With DFT-r2SCAN, we obtain for a Hf<sub>Pb</sub> center in macedonite (TiPbO<sub>3</sub>) (remark: the spin is unsure) an unpaired electron count at charge +2 of 0.0 and an unpaired electron count at charge +1 of 1.